Computed values

crystal & theory & result \\
\hline
Si hopping along Si⁴⁺-S(for O)-Si⁴⁺ in amorphous SiO2, model B (across 9: Si-O-Si 129°) at -3.9% strain with charge +1 & HSE06 hybrid DFT & formation energy (references: atom in bulk crystalline Si, host with the same charge) 1.78 eV; site energy difference (final site minus initial site) 0.250 eV; diffusion barrier 1.62 eV \\
substitutional As on Si site 4 of plane 5, with 4 Si nearest neighbors, in sample 14 of an amorphous Ti$_{0.50}$Si$_{0.50}$ contact to Si & HSE06 + SOC & ΔE$_{seg}$ (bulk reference) -0.32 eV; change in n-type Schottky barrier height -0.700 eV \\